an isolated pair of neutral O and As atoms, lowest electronic state found, relative to the separate atoms; scalar-relativistic PBE0 (remark: not checked against measurements); V(r = 0.45 Å): 732.7 eV; V(r = 0.5 Å): 535.3 eV; V(r = 0.6 Å): 304.1 eV; V(r = 0.7 Å): 182.6 eV; V(r = 0.8 Å): 109.8 eV; V(r = 0.9 Å): 62.58 eV
isolated neutral F–Pt atom pair, lowest electronic state found, relative to the separate atoms; scalar-relativistic CCSD(T) (remark: not checked against measurements); V(r = 0.6 Å): 566.9 eV; V(r = 0.7 Å): 318.6 eV
isolated neutral Kr–Cs atom pair, lowest electronic state found, relative to the separate atoms; scalar-relativistic r2SCAN (remark: not checked against measurements); V(r = 1.3 Å): 93.33 eV; V(r = 1.4 Å): 68.19 eV; V(r = 1.5 Å): 50.32 eV; V(r = 1.6 Å): 37.16 eV; V(r = 1.8 Å): 20.42 eV; V(r = 2 Å): 11.26 eV
an isolated pair of neutral Ar and K atoms, lowest electronic state found, relative to the separate atoms; scalar-relativistic ωB97M-V (remark: not checked against measurements); V(r = 0.45 Å): 1072.9 eV; V(r = 0.5 Å): 813.9 eV; V(r = 0.6 Å): 502.3 eV; V(r = 0.7 Å): 332.3 eV; V(r = 0.8 Å): 219.4 eV; V(r = 0.9 Å): 143.9 eV
an isolated pair of neutral As and Tl atoms, lowest electronic state found, relative to the separate atoms; scalar-relativistic CCSD(T) (remark: not checked against measurements); V(r = 0.9 Å): 363.5 eV; V(r = 1 Å): 224.3 eV
isolated neutral Kr–Os atom pair, lowest electronic state found, relative to the separate atoms; scalar-relativistic CCSD(T) (remark: not checked against measurements; lacks spin-orbit coupling, which matters here); V(r = 1.1 Å): 144.4 eV; V(r = 1.2 Å): 92.85 eV; V(r = 1.3 Å): 60.44 eV; V(r = 1.4 Å): 39.72 eV; V(r = 1.5 Å): 26.31 eV; V(r = 1.6 Å): 17.58 eV
isolated neutral Ne–Sc atom pair, lowest electronic state found, relative to the separate atoms; scalar-relativistic Hartree-Fock (remark: not checked against measurements); V(r = 2.6 Å): 0.365 eV; V(r = 2.8 Å): 0.268 eV; V(r = 3 Å): 0.194 eV; V(r = 3.25 Å): 0.126 eV
isolated neutral Li–Mg atom pair, lowest electronic state found, relative to the separate atoms; scalar-relativistic CCSD(T) (remark: not checked against measurements); V(r = 2 Å): 1.328 eV; V(r = 2.2 Å): 0.641 eV; V(r = 2.4 Å): 0.230 eV; V(r = 2.6 Å): 0.005 eV
an isolated pair of neutral B and Au atoms, lowest electronic state found, relative to the separate atoms; scalar-relativistic CCSD(T) (remark: not checked against measurements); V(r = 0.5 Å): 632.7 eV; V(r = 0.6 Å): 361.9 eV; V(r = 0.7 Å): 212.1 eV; V(r = 0.8 Å): 123.3 eV; V(r = 0.9 Å): 72.11 eV; V(r = 1 Å): 42.19 eV
isolated neutral Si–Ba atom pair, lowest electronic state found, relative to the separate atoms; scalar-relativistic CCSD(T) (remark: not checked against measurements); V(r = 0.6 Å): 847.6 eV; V(r = 0.7 Å): 514.7 eV; V(r = 0.8 Å): 326.3 eV; V(r = 0.9 Å): 219.1 eV; V(r = 1 Å): 153.7 eV; V(r = 1.1 Å): 108.9 eV
isolated neutral Na–Cr atom pair, lowest electronic state found, relative to the separate atoms; scalar-relativistic CCSD(T) (remark: not checked against measurements); V(r = 1 Å): 57.17 eV; V(r = 1.1 Å): 37.30 eV; V(r = 1.2 Å): 24.41 eV; V(r = 1.3 Å): 15.90 eV; V(r = 1.4 Å): 10.49 eV; V(r = 1.5 Å): 7.018 eV
isolated neutral Mn–Co atom pair, lowest electronic state found, relative to the separate atoms; scalar-relativistic MP2 (remark: not checked against measurements); V(r = 0.25 Å): 7366.6 eV; V(r = 0.3 Å): 4736.9 eV; V(r = 0.35 Å): 3217.2 eV; V(r = 0.4 Å): 2283.9 eV; V(r = 0.45 Å): 1599.4 eV; V(r = 0.5 Å): 1111.4 eV
an isolated pair of neutral Nb and Au atoms, lowest electronic state found, relative to the separate atoms; scalar-relativistic ωB97M-V (remark: not checked against measurements); V(r = 1.4 Å): 40.52 eV; V(r = 1.5 Å): 25.63 eV; V(r = 1.6 Å): 16.00 eV; V(r = 1.8 Å): 5.457 eV; V(r = 2 Å): 0.708 eV; V(r = 2.2 Å): -1.381 eV
an isolated pair of neutral K and Se atoms, lowest electronic state found, relative to the separate atoms; scalar-relativistic LDA (remark: not checked against measurements); V(r = 0.5 Å): 1208.4 eV; V(r = 0.6 Å): 671.2 eV; V(r = 0.7 Å): 409.3 eV; V(r = 0.8 Å): 265.3 eV; V(r = 0.9 Å): 175.6 eV; V(r = 1 Å): 116.1 eV
isolated neutral Ba–Tl atom pair, lowest electronic state found, relative to the separate atoms; scalar-relativistic Hartree-Fock (remark: not checked against measurements; lacks spin-orbit coupling, which matters here); V(r = 2 Å): 11.10 eV; V(r = 2.2 Å): 5.804 eV; V(r = 2.4 Å): 2.863 eV; V(r = 2.6 Å): 1.237 eV; V(r = 2.8 Å): 0.377 eV
isolated neutral F–Hf atom pair, lowest electronic state found, relative to the separate atoms; scalar-relativistic MP2 (remark: not checked against measurements; lacks spin-orbit coupling, which matters here); V(r = 1.4 Å): -0.244 eV; V(r = 1.5 Å): -3.746 eV; V(r = 1.6 Å): -5.707 eV
isolated neutral Ar–Pd atom pair, lowest electronic state found, relative to the separate atoms; scalar-relativistic LDA (remark: not checked against measurements); V(r = 0.6 Å): 853.8 eV; V(r = 0.7 Å): 512.3 eV; V(r = 0.8 Å): 301.0 eV; V(r = 0.9 Å): 179.8 eV; V(r = 1 Å): 110.7 eV; V(r = 1.1 Å): 69.92 eV
isolated neutral Fe–Ga atom pair, lowest electronic state found, relative to the separate atoms; scalar-relativistic PBE0 (remark: not checked against measurements); V(r = 0.6 Å): 677.3 eV; V(r = 0.7 Å): 400.1 eV; V(r = 0.8 Å): 245.8 eV; V(r = 0.9 Å): 151.2 eV; V(r = 1 Å): 93.41 eV; V(r = 1.1 Å): 58.70 eV
isolated neutral S–Os atom pair, lowest electronic state found, relative to the separate atoms; scalar-relativistic CCSD(T) (remark: not checked against measurements); V(r = 0.9 Å): 203.1 eV
isolated neutral H–In atom pair, lowest electronic state found, relative to the separate atoms; scalar-relativistic PBE0 (remark: not checked against measurements); V(r = 1.2 Å): 1.829 eV; V(r = 1.3 Å): 0.044 eV; V(r = 1.4 Å): -1.116 eV
isolated neutral Fe–Kr atom pair, lowest electronic state found, relative to the separate atoms; scalar-relativistic Hartree-Fock (remark: not checked against measurements); V(r = 0.25 Å): 9672.3 eV; V(r = 0.3 Å): 6387.7 eV; V(r = 0.35 Å): 4286.9 eV; V(r = 0.4 Å): 2926.6 eV; V(r = 0.45 Å): 2077.9 eV; V(r = 0.5 Å): 1529.6 eV
isolated neutral Y–In atom pair, lowest electronic state found, relative to the separate atoms; scalar-relativistic CCSD(T) (remark: not checked against measurements); V(r = 0.9 Å): 353.1 eV; V(r = 1 Å): 224.9 eV; V(r = 1.1 Å): 148.4 eV; V(r = 1.2 Å): 100.4 eV; V(r = 1.3 Å): 68.93 eV; V(r = 1.4 Å): 47.58 eV
isolated neutral Ga–Re atom pair, lowest electronic state found, relative to the separate atoms; scalar-relativistic LDA (remark: not checked against measurements; lacks spin-orbit coupling, which matters here); V(r = 1.6 Å): 9.205 eV; V(r = 1.8 Å): 1.711 eV; V(r = 2 Å): -1.219 eV; V(r = 2.2 Å): -2.053 eV
an isolated pair of neutral I and Ir atoms, lowest electronic state found, relative to the separate atoms; scalar-relativistic CCSD(T) (remark: not checked against measurements); V(r = 0.5 Å): 4369.2 eV; V(r = 0.6 Å): 2440.1 eV; V(r = 0.7 Å): 1410.9 eV; V(r = 0.8 Å): 839.1 eV; V(r = 0.9 Å): 519.5 eV; V(r = 1 Å): 330.0 eV
an isolated pair of neutral Hg atoms, lowest electronic state found, relative to the separate atoms; scalar-relativistic PBE0 (remark: not checked against measurements); V(r = 1.6 Å): 33.55 eV; V(r = 1.8 Å): 14.64 eV; V(r = 2 Å): 6.364 eV; V(r = 2.2 Å): 2.746 eV; V(r = 2.4 Å): 1.169 eV; V(r = 2.6 Å): 0.480 eV
isolated neutral Na–Tl atom pair, lowest electronic state found, relative to the separate atoms; scalar-relativistic CCSD(T) (remark: not checked against measurements; lacks spin-orbit coupling, which matters here); V(r = 2.6 Å): -0.299 eV; V(r = 2.8 Å): -0.601 eV
an isolated pair of neutral Ca and W atoms, lowest electronic state found, relative to the separate atoms; scalar-relativistic PBE0 (remark: not checked against measurements); V(r = 0.7 Å): 621.8 eV; V(r = 0.8 Å): 370.1 eV; V(r = 0.9 Å): 225.9 eV
isolated neutral Ne–Re atom pair, lowest electronic state found, relative to the separate atoms; scalar-relativistic ωB97M-V (remark: not checked against measurements); V(r = 0.6 Å): 597.1 eV; V(r = 0.7 Å): 337.2 eV; V(r = 0.8 Å): 200.6 eV
isolated neutral Na–Sb atom pair, lowest electronic state found, relative to the separate atoms; scalar-relativistic ωB97M-V (remark: not checked against measurements); V(r = 1.8 Å): 4.934 eV; V(r = 2 Å): 2.154 eV; V(r = 2.2 Å): 0.355 eV; V(r = 2.4 Å): -0.642 eV; V(r = 2.6 Å): -1.120 eV
an isolated pair of neutral Ru and Re atoms, lowest electronic state found, relative to the separate atoms; scalar-relativistic r2SCAN (remark: not checked against measurements; lacks spin-orbit coupling, which matters here); V(r = 1.1 Å): 135.2 eV; V(r = 1.2 Å): 79.56 eV; V(r = 1.3 Å): 45.54 eV; V(r = 1.4 Å): 24.75 eV; V(r = 1.5 Å): 12.21 eV; V(r = 1.6 Å): 4.823 eV
isolated neutral O–Os atom pair, lowest electronic state found, relative to the separate atoms; scalar-relativistic PBE0 (remark: not checked against measurements; lacks spin-orbit coupling, which matters here); V(r = 1.4 Å): -2.784 eV; V(r = 1.5 Å): -4.426 eV
isolated neutral B–Zr atom pair, lowest electronic state found, relative to the separate atoms; scalar-relativistic Hartree-Fock (remark: not checked against measurements); V(r = 0.4 Å): 853.4 eV; V(r = 0.45 Å): 618.7 eV; V(r = 0.5 Å): 459.7 eV; V(r = 0.6 Å): 269.9 eV; V(r = 0.7 Å): 165.6 eV; V(r = 0.8 Å): 101.7 eV